Computed values

Within DFT-PBEsol, the (100) surface of Ca4GeS5 (I4) (17.7 Å film) is found to have a surface energy of 0.59 J/m². the (100) SnZrHf surface (P4/nmm) (10.2 Å slab) was studied in DFT-PBEsol, where its surface energy equals 1.93 J/m². Within r2SCAN+SOC, the (010) surface of Cu5Sb (C2/m) (3.7 Å film) (remark: doubtful: it includes the strain energy of another functional's geometry) is found to have a surface energy of 1.16 J/m². Within SevenNet-0 (machine-learned potential), the (100) surface of Ti4NO (I41md) (10.4 Å film) is found to have a surface energy of 1.84 J/m². the (110) FeCo surface (Pm-3m) (5.9 Å slab) was studied in DFT (LDA), where its surface energy equals 2.85 J/m². Within r2SCAN+SOC, the (101) Nb4TaSi3 surface (I4/mcm) (9.0 Å slab) (remark: doubtful: it includes the strain energy of another functional's geometry) is found to have a surface energy of 2.30 J/m². Within SCAN+rVV10, the (110) GaAuCa surface (C2/m) (7.8 Å slab) (remark: doubtful: it includes the strain energy of another functional's geometry) is found to have a surface energy of 1.38 J/m². Within DFT-r2SCAN, the (101) MoV surface (P4/nmm) (10.9 Å slab) is found to have a surface energy of 3.09 J/m². the (010) Al2La8Ge surface (C2/m) (7.8 Å slab) was studied in MACE-MPA-0 (machine-learned potential), where its surface energy equals 0.74 J/m². Within EAM (force field), the (10-10) AgAu5 surface (P-62m) (17.2 Å slab) is found to have a surface energy of 1.21 J/m². the (110) In4Rh5Mn surface (P4/mmm) (8.9 Å slab) was studied in DFT-HSE06 (remark: doubtful: it includes the strain energy of another functional's geometry), where its surface energy equals 1.49 J/m². The (10-10) surface of Pd5Sn (R32) (6.9 Å film) was studied in SevenNet-l3i5 (machine-learned potential), where its surface energy equals 1.32 J/m². The (110) surface of Zr8Sn (I4/mmm) (13.6 Å film) was studied in HISS (remark: doubtful: it includes the strain energy of another functional's geometry), where its surface energy equals 1.88 J/m². Within DFT-PBEsol, the (11-20) AlCuF6 surface (R-3) (9.7 Å slab) is found to have a surface energy of 0.65 J/m². the (110) Al5PtIr4 surface (P4/mmm) (6.2 Å slab) was studied in DFT-HSE06 (remark: doubtful: it includes the strain energy of another functional's geometry), where its surface energy equals 2.28 J/m². Within DFT-HSE06, the (110) Al3CuAg surface (I4mm) (5.9 Å slab) (remark: doubtful: it includes the strain energy of another functional's geometry) is found to have a surface energy of 1.10 J/m². Within DFT-r2SCAN, the (110) GaRuMnTa surface (F-43m) (8.5 Å slab) (remark: doubtful: it includes the strain energy of another functional's geometry) is found to have a surface energy of 1.83 J/m². Within r2SCAN+SOC, the (11-20) IrKSe2 surface (R-3m) (11.6 Å slab) (remark: doubtful: it includes the strain energy of another functional's geometry) is found to have a surface energy of 0.80 J/m². Within DFT-PBEsol, the (110) Hf3Se surface (I-4) (15.3 Å slab) is found to have a surface energy of 1.68 J/m². Within LDA (VWN), the (100) ZnAgHf surface (I4mm) (7.6 Å slab) (remark: doubtful: it includes the strain energy of another functional's geometry) is found to have a surface energy of 1.91 J/m². Within DFT (LDA), the (110) TaYO4 surface (I41md) (9.8 Å slab) (remark: doubtful: it includes the strain energy of another functional's geometry) is found to have a surface energy of 1.11 J/m². Within DFT-PBEsol, the (100) surface of LaCuNiGe2 (P4/nmm) (6.3 Å film) is found to have a surface energy of 1.46 J/m². the (100) GaPd2CaGe surface (P4/nmm) (8.3 Å slab) was studied in mBEEF (remark: doubtful: it includes the strain energy of another functional's geometry), where its surface energy equals 1.04 J/m². the (11-20) Ag2KRbTe2 surface (P-3m1) (7.1 Å slab) was studied in DFT-PBEsol, where its surface energy equals 0.36 J/m².